GGA-PBEsol run on In₅GaAs₂Sb₄ in Pm, under uniaxial strain of +0.5% in the [010] direction finished: volume per atom = 25.2 Å³/atom
PET-OMat-S (machine-learned potential) run on Ba₂LaSbO₆ in R3̄, (0001) plane strained biaxially by -0.5% finished: volume per atom = 16.5 Å³/atom